Simulation summary

Compound & Space group & Method & Enthalpy of formation [eV atom⁻¹] \\
\hline
TiNbSi4 & F222 & PET-OMat-S (machine-learned potential) & -0.55 \\
ordered CsK0.5Rb0.5PtC2 & Cm, No. 8 & r2SCAN & -0.20 \\